{"formula": "a free-standing (100) film of 3 cation layers cut from monoclinic (P21/c) Hf0.5Zr0.5O2", "case": "Hf and Zr in alternate planes, bare", "xc": "HSE06 on r²SCAN+rVV10 geometries", "remark": "not checked against measurements; it may have no barrier to the lower form; only metastable; the k-mesh can miss a band edge", "ionisation potential referenced to the higher of the two faces' vacuum levels [eV]": 7.60, "depth of the valence band maximum below the lower of the two surface vacuum levels [eV]": 6.39, "electron affinity χ on the side with the higher vacuum level [eV]": 3.41, "electron affinity relative to the lower of the film's two vacuum levels [eV]": 2.19, "calculated E_g (counting any surface states) [eV]": 4.2}
{"formula": "a free-standing (100) film of 8 cation layers cut from tetragonal (P42/nmc) HfO2", "case": "indexed on a 3.6 × 3.6 × 5.2 Å cell, with 1 × (O replaced by 2 Cl) on each face per 37 Å² cell", "xc": "one-shot HSE06 on r²SCAN+rVV10 orbitals and geometries", "remark": "this method missed its lab check; it may have no barrier to the lower form; only metastable; the k-mesh can miss a band edge", "ionization energy from the bulk VBM averaged over both surfaces [eV]": 9.88}
{"formula": "a free-standing (101) film of 5 cation layers cut from tetragonal (P42/nmc) ZrO2", "case": "indexed on a 3.6 × 3.6 × 5.2 Å cell, with 3 HCl taken up on each face per 45 Å² cell", "xc": "r²SCAN+rVV10", "remark": "not checked against measurements; sensitive to the arrangement of H; the k-mesh can miss a band edge", "E_vac − E_VBM averaged over both surfaces [eV]": 7.64, "electron affinity χ (two-surface average) [eV]": 3.74, "calculated E_g (counting any surface states) [eV]": 3.9}